Calculated properties

| compound | case | theory | remark | s-orbital spin population in the atom's PAW sphere [electrons] | atomic p spin population (PAW sphere) [electrons] | local d spin magnetization in the PAW sphere [electrons] |
|---|---|---|---|---|---|---|
| amorphous InGaZnO4 of low density (5.24 g/cm³) | Zn atom (neighbours O at 1.94, 1.98, 2.00 and 2.09 Å; nearest metal Zn at 3.26 Å; 4.59 Å from the defect) at an O vacancy holding one H (charge 0; as H on metal; the missing O was bonded to 2 Ga and 1 Zn; nearest metals Ga at 2.1 Å, Ga at 2.5 Å, Zn at 2.7 Å, Ga at 3.4 Å and In at 3.4 Å) | LAK on r2SCAN geometries | a learned potential made the glass; this form is never the stable one in HSE06 | 0.003 | 0.003 | 0.002 |